optB88-vdW gives Li$_2$AgBiI$_6$ (R3, #146) (remark: doubtful: it includes the strain energy of another functional's geometry) a ΔE$_f$ of -1.03 eV per atom. MACE-MPA-0 (machine-learned potential) predicts that IrNiCuAl (F$\bar{4}$3m, #216) has a ΔE$_f$ of -0.39 eV per atom. vdW-DF3-opt2 gives Na$_2$Pt$_3$Se$_4$ (Fmmm, #69) (remark: doubtful: it relaxed to a cell whose proportions differ from the given one's by over 8%) a ΔE$_f$ of -0.48 eV per atom. AM05 gives Cs$_2$AgTlF$_6$ (Fm$\bar{3}$m, #225) (remark: doubtful: it includes the strain energy of another functional's geometry) a ΔE$_f$ of -2.04 eV per atom. r²SCAN predicts that InGa$_5$AlAs$_7$ (R3m, #160) has a ΔE$_f$ of -0.46 eV per atom. r2SCAN+rVV10 predicts that Sc$_2$In$_3$N$_5$ (Imm2, #44) has a ΔE$_f$ of -0.84 eV per atom. PBEsol+SOC gives RaMgBiH (P3m1, #156) (remark: doubtful: it includes the strain energy of another functional's geometry) a ΔE$_f$ of -0.59 eV per atom. MACE-MPA-0 (machine-learned potential) gives ZrRuN (P4/nmm) a ΔE$_f$ of -1.00 eV per atom. vdW-DF3-opt1 predicts that LiHfRhSn (F$\bar{4}$3m, #216) has a ΔE$_f$ of -0.75 eV per atom. PET-MAD-S 1.6 (machine-learned potential) predicts that Mg$_2$Ti$_2$Au$_2$AgZn (P$\bar{4}$m2, #115) has a ΔE$_f$ of -0.29 eV per atom. SevenNet-0 (machine-learned potential) gives Ag₂ZnTiS₄ (I-4) a ΔE$_f$ of -0.68 eV per atom. AM05 gives Nb$_2$Mo$_2$VCr$_3$C$_4$ (I4mm, #107) (remark: doubtful: it includes the strain energy of another functional's geometry) a ΔE$_f$ of -0.24 eV per atom.